DFT results

r²SCAN predicts that the Ti-Cl pair (Ti on Cu's site and Cl on Cu's site) in copper [Fm-3m, cubic] (108-site supercell, pair separation 2.35 Å, lattice-site separation 2.53 Å, 4 common host neighbors) has a closest Cl-Cu contact of 2.59 Å and a Cl off-site displacement of 0.22 Å.